{"formula": "La2Sc2BiSb (lanthanum scandium bismuth antimonide)", "sg": "I4mm, no. 107", "xc": "DFT-HSE06", "DOS within ~0.2 eV of E_F [states/eV per atom]": 0.698}
{"formula": "Mg2GeSi2O8", "sg": "C2/m, no. 12", "case": "(001) facet, 7.6 Å thick", "xc": "DFT-r2SCAN", "conduction band minimum below the vacuum level [eV]": 4.1}
{"formula": "Sr-Mg-Ag-Sn compound SrMgAgSn2", "sg": "I-4m2, no. 119", "xc": "PET-OMAD-S (machine-learned potential)", "lowest optical phonon frequency at Γ (imaginary shown as negative) [cm-1]": 34.18}
{"formula": "Mg-Au-Ag compound Mg2Au3Ag4", "sg": "C2/m, no. 12", "case": "(001) facet, 8.1 Å thick", "xc": "HSE12s+SOC", "computed band gap [eV]": 0.0}
{"formula": "Rb2PdP2 (rubidium palladium phosphide)", "sg": "Cmcm, no. 63", "case": "(100) facet, 13.0 Å thick", "xc": "vdW-DF-C09", "conduction band minimum below the vacuum level [eV]": 1.2}
{"formula": "Cu-Ni-Pd compound Cu2Ni4Pd", "sg": "Cm, no. 8", "xc": "MACE-MPA-0 (machine-learned potential)", "bulk modulus K [GPa]": 166}
{"formula": "NbTa2CN2", "sg": "Cm, no. 8", "case": "neutral missing N atom (next to 4 Nb and 2 Ta), 36-atom supercell, referenced to the pure elements", "xc": "DFT-PBEsol", "E_f [eV]": 4.1}
{"formula": "Sc-Cd-Ag compound Sc8CdAg3", "sg": "C2/m, no. 12", "xc": "DFT-r2SCAN", "mean separation ⟨d⟩ between cadmium and its 12 closest neighbors [Å]": 3.115, "mean separation ⟨d⟩ between silver and its 12 closest neighbors [Å]": 3.095}